Calculated properties

| Compound | Symmetry | System | Functional | Remark | Result |
|---|---|---|---|---|---|
| α-Al2O3 | R-3c | C on Al's site, charge +1, C3 symmetry | RPBE at r2SCAN's lattice | - | average distance between the defect C atom and 3 neighboring O atoms 1.306 Å |
| quartz (silicon(IV) oxide) | P3_221 | carbon-vacancy pair (CSi–VSi), charge 0, C1 symmetry | RPBE at r2SCAN's lattice | may depend on the cell's size and k-points | average distance between the defect C atom and 3 neighboring O atoms 1.387 Å; smallest bond length r(O–O) in the defect center 1.413 Å |
| beta-Ga2O3 | C2/m | interstitial C, charge +4, Cs symmetry | PBEsol at r2SCAN's lattice | further local modes may be missing | average distance between the defect C atom and 3 neighboring O atoms 1.298 Å |